Simulation summary

formula, case, functional, remark, result
near-interface O interstitial in HfO2/Ge(001), "0.5 Å into the Ge from interface 1, the upper (001) face of Ge against HfO2, bonded to 2 Ge at charge +2, bonded to 1 Ge + 1 Hf at charge -2", HISS, one site in one model; one charge is only metastable; includes a wider rearrangement of the stack; the defect moves or rebonds away from this site; not converged with the cell's size; its depth differs with its charge; the same calculation in HSE06 missed its lab check, thermodynamic transition level ε(0/-1) relative to the Ge valence band maximum 1.89 eV; thermodynamic transition level ε(0/-2) relative to the Ge valence band maximum 1.19 eV
near-interfacial oxygen vacancy in the GeO2/Ge(111) system, "a-GeO2 side, 1.4 Å from interface 1, site with 2 Ge nearest neighbors", TASK, one site in one model; one charge is only metastable; the same calculation in HSE06 missed its lab check, thermodynamic transition level ε(+2/0) relative to the Ge valence band maximum -1.18 eV
single Ge vacancy in the near-interface region of SiO2 on (001)-oriented Ge, "0.8 Å into the Ge from interface 1, at a site bonded to 2 Ge + 2 O", HISS, one site in one model; one charge is only metastable; includes a wider rearrangement of the stack; not converged with the cell's size; the same calculation in HSE06 missed its lab check, thermodynamic transition level ε(+1/0) relative to the Ge valence band maximum -0.10 eV
near-interfacial V_O (F added) in Al2O3/Ge(001), "depth 0.4 Å into a-Al2O3 above interface 1, the upper Ge(001) face", TASK, one site in one model; includes a wider rearrangement of the stack; its depth differs with its charge; the same calculation in HSE06 missed its lab check, thermodynamic transition level ε(+1/-1) relative to the Ge valence band maximum 0.32 eV